Computed values

According to HSE06 (relaxed in HSE06), V_O defect in amorphous InGaZnO4 (168-atom cell, configuration 7) (remark: a learned potential made the glass; not checked against measurements; corrected for the glass's own relaxation) has a long-range migration barrier from the deepest site (charge +2) of 1.50 eV.
According to HSE06 (relaxed in HSE06), interstitial H in amorphous In-Zn oxide (In:Zn = 1:1) (162-atom sample no. 5) (remark: a learned potential made the glass; the activation energy is too high, to judge by measurements) has a long-range migration barrier from the deepest site (charge +1) of 1.37 eV.